Computed values

compound  symmetry  system  method  result
tetragonal AsCaNNi(100) surface  P4/nmm  3.7 Å film  r²SCAN+rVV10  surface energy γ 1.25 J m-2
LiNbO3-type O₃TiZn  R3c  substitutional calcium impurity at the zinc site (CaZn), 1 in 8  r²SCAN  energy of substitution -3.36 eV
tetragonal hafnium germanide Hf₂Ge  I4/mcm  -  rev-vdW-DF2  D(E) averaged from about 0.4 eV below to about 0.4 eV above E_F 0.450 states/eV per atom
LuSi  P21/m  -  HSE  V/N 20.1 Å3/atom